DFT results

r²SCAN+D4 predicts that BrNO3 (Cm) has a ν_NQR(⁷⁹Br) of 494.47 MHz.